[r2SCAN] Ca2Pd3Cu (space group R-3m), (21-31) surface: surface energy σ = 1.18 J/m²
[r2SCAN+rVV10] K4Hf5O12 (space group P-3m1), (20-23) surface: surface energy σ = 1.30 J/m²
[PBEsol] ZrGe2 (space group Cmcm), (010) surface: surface energy σ = 1.46 J/m²
[r2SCAN] pyrite-type MgF2 (111): surface energy σ = 0.70 J/m²
[r2SCAN] Y2Ru2Ga (112) (space group Immm): surface energy σ = 1.35 J/m²
[r2SCAN] Zr2Ni3 (space group Cmcm), (100) surface, no spin: surface energy σ = 2.16 J/m²
[r2SCAN] Sr2ZnTeO6 (001) (space group C2/m): surface energy σ = 1.12 J/m²
[r2SCAN] Ta4Ga2N (041) (space group Pbam): surface energy σ = 2.41 J/m²
[r2SCAN] Sc2C (10-17) (space group R-3m): surface energy σ = 1.26 J/m²
[r2SCAN+rVV10] NaTlBi4 (041) (space group Cmcm) (remark: perhaps lowered by a distortion): surface energy σ = 0.35 J/m²
[r2SCAN+rVV10] Sc2SbTe (space group P63/mmc), (10-10) surface: surface energy σ = 0.88 J/m²
[r2SCAN] YbBr2 (110) (space group Pbca): surface energy σ = 0.34 J/m²
[r2SCAN+D4] Bi2S2ICl (space group Pmm2), (013) surface: surface energy σ = 0.19 J/m²
[r2SCAN] NbPt2 (013) (space group Immm): surface energy σ = 2.30 J/m²
[r2SCAN] Ba2Y2O5 (space group C2/m), (100) surface: surface energy σ = 0.57 J/m²
[r2SCAN+rVV10] Sc5HfC4 (001) (space group C2/m): surface energy σ = 1.59 J/m²
[r2SCAN] Lu3Fe7Co2 (11-26) (space group R-3m): surface energy σ = 1.94 J/m²
[r2SCAN] Fe11Si5 (321) (space group Pm-3m): surface energy σ = 2.12 J/m²
[r2SCAN] ThB12 (331) (space group Fm-3m): surface energy σ = 2.80 J/m²
[r2SCAN] NaGaTe2 (100) (space group I4/mcm): surface energy σ = 0.17 J/m²
[r2SCAN] Fe6GaAl5 (100) (space group Cmmm): surface energy σ = 1.84 J/m²
[r2SCAN] ScNbRu2 (211) (space group Fm-3m): surface energy σ = 2.66 J/m²
[r2SCAN] Cu3PO4 (0001) (space group P-3m1): surface energy σ = 0.18 J/m²
[r2SCAN] Na2CdTe2 (010) (space group Ibam): surface energy σ = 0.21 J/m²
[r2SCAN+rVV10] Li3Ag3Sn (11-20) (space group R3m): surface energy σ = 0.87 J/m²
[r2SCAN] Sr2Cu3Sn5 (101) (space group Ibam): surface energy σ = 0.61 J/m²
[r2SCAN] TbAl4 (101) (space group Imma): surface energy σ = 1.27 J/m²
[r2SCAN] Cu7S4 (space group Pnma), (011) surface: surface energy σ = 0.27 J/m²
[r2SCAN] ordered Rb0.25K0.75Li3SiO4 (101) (space group I4/m) (remark: may be polar): surface energy σ = 0.74 J/m²
[r2SCAN] HfAu2Zn (211) (space group Fm-3m): surface energy σ = 1.50 J/m²
[PBEsol] LiBa4CaSi8B4O28 (311) (space group Fmm2) (remark: perhaps lowered by a distortion): surface energy σ = 0.92 J/m²
[r2SCAN] PuPd2Si2 (103) (space group I4/mmm): surface energy σ = 1.36 J/m²